## MgTi2CoIr2Al2 in P-4m2, 193Ir Mössbauer spectrum
r2SCAN meta-GGA results
site-averaged isomer shift δIS (rel. to Ir metal): 1.18 mm/s

## RhIr3 in Cmmm, 193Ir nuclear gamma resonance (NGR) spectrum
r2SCAN meta-GGA results
site-averaged isomer shift δIS (rel. to Ir metal): 0.23 mm/s